Simulation summary

r2SCAN on HSE06 geometries predicts that the Mg_Zr–H_i pair in monoclinic zirconium(IV) oxide [No. 14] (charge 0, spin 1/2, about C1 symmetry, nucleus: H with 1 O at 0.99 Å, 1 Mg at 2.12 Å and 1 Zr at 2.50 Å, part of the defect, 2.94 Å from the atom with the most spin) (remark: this charge is never the stable one) has an isotropic component of the ¹H hyperfine tensor of -0.72 MHz, an axial component b of the ¹H hyperfine tensor (with A∥ = a + 2b) of 2.20 MHz and an atomic spin population (Voronoi partitioning) of 0.000 electrons.
DD-PBE0 on HSE06 geometries gives the Hf_Y–H_i pair in cubic yttrium sesquioxide (charge -1, spin 1/2, on the Y site with 6 O at a mean 2.28 Å, about C1 symmetry, nucleus: H with 4 Y at 2.28 to 2.37 Å and 5 O at 2.54 to 2.61 Å, part of the defect, 4.23 Å from the atom with the most spin) an isotropic component of the ¹H hyperfine tensor of 0.11 MHz, an axial component b of the ¹H hyperfine tensor (with A∥ = a + 2b) of 0.40 MHz and an atomic spin population (Voronoi partitioning) of 0.000 electrons.